Simulation summary

Formula; Space group; Functional; V_zz(Cl) [×10²¹ V/m²]; Cl quadrupolar asymmetry parameter η_Q; Magnitude of C_Q(Cl) [MHz]; Highest nuclear quadrupole resonance frequency of chlorine [MHz]
C11H9AgClN3S; P-1; r2SCAN+rVV10; 7.80; 0.28; 15.4; 7.81